r2SCAN predicts that Tb3Pt2Ga9 [Immm, no. 71] has a gallium 4p occupation number per atom of 2.2 and a centroid of the occupied Ga 4p PDOS (EF = 0) of -3.68 eV.
r2SCAN gives ZrAgInAl [Pmmm, no. 47] a C44 of 64.5 GPa, a C55 of 66.2 GPa and a C66 of 69.5 GPa.
r2SCAN predicts that Zr4SbAsP2 [P-6m2, no. 187] has an absorption cross section per particle volume (C_abs/V) for a small sphere immersed in water, 400 to 700 nm of 14 μm²/μm³ and an absorption cross section per particle volume (C_abs/V) for a small sphere immersed in water, 700 to 1350 nm of 5.7 μm²/μm³.
r2SCAN gives Bi2B8O15 (bismuth octaborate) [P21, no. 4] an electron effective mass for density of states calculations of 3.8 mₑ, a conduction-band effective DOS at 300 K of 1.8e+20 cm^-3, an energy of the next conduction band above the lowest one of 0.00 eV, a hole effective mass mp* of 2.1 mₑ, a hole density-of-states effective mass of 3.2 mₑ and a Nv at 300 K of 1.5e+20 cm^-3.
r2SCAN predicts that Sc12Co6Bi [Im-3, no. 204] has a DOS(EF) of 0.38 per eV per atom.
r²SCAN+rVV10 predicts that TlCdTeBr [P3m1] has a calculated smallest valence-to-conduction band separation at the same k-point of 1.98 eV and a calculated fundamental gap including spin–orbit effects of 1.69 eV.
r2SCAN gives YCu6Si2 [P4/mmm] a reflectance dip wavelength of 430 nm and a reflectivity at the dip wavelength of 45 %.
r2SCAN gives BaCo4Ge6 [I-42m] a bulk modulus of 120 GPa.
r2SCAN gives CaB12H12 (calcium dodecahydro-closo-dodecaborate) [C2/c, no. 15] an electron effective mass for density of states calculations of 0.70 mₑ, a conduction-band effective DOS at 300 K of 1.5e+19 cm^-3, an energy of the next conduction band above the lowest one of 0.32 eV, a hole effective mass mp* of 5.6 mₑ, a hole density-of-states effective mass of 7.8 mₑ and a Nv at 300 K of 5.5e+20 cm^-3.
r2SCAN gives W2MoMnB4 [Pmm2, no. 25] a mean Bader basin volume V_Bader of W of 13.0 Å³, a mean Bader basin volume V_Bader of Mo of 12.2 Å³, a mean Bader basin volume V_Bader of Mn of 9.1 Å³ and a mean Bader basin volume V_Bader of B of 8.0 Å³.
r2SCAN gives Sr2Au5Al3 [Ibam, no. 72] a real part of the dielectric function at 633 nm of -14 and an Im(ε) at 633 nm of 15.
r²SCAN+rVV10 gives KLiZn2Cl6 [C2/c, no. 15] an enthalpy of formation of -1.7 eV per atom.
r2SCAN predicts that Sc2AgGa2 [C2/m, no. 12] has a CIELAB lightness of 74, a color coordinate a* of 0.00, a yellowness (b*) of 6 and a chroma C* of 6.
r²SCAN+U gives K3Co2F7 [C2, no. 5] a C44 of 26.6 GPa, a C55 of 23.5 GPa, a C66 of 21.4 GPa, a C15 of 4.9 GPa, a C25 of 0.4 GPa and a C35 of -7.1 GPa.
HSE06 predicts that Tl2DyHoSe4 [P2/m, no. 10] (remark: 4f levels left out) has a calculated smallest valence-to-conduction band separation at the same k-point of 1.82 eV, a calculated fundamental gap including spin–orbit effects of 1.57 eV and a calculated minimum direct band gap with spin-orbit coupling of 1.76 eV.
r2SCAN predicts that Y2IrO6 [P21/c, no. 14] has a net magnetization of 0.0 Bohr magnetons per atom.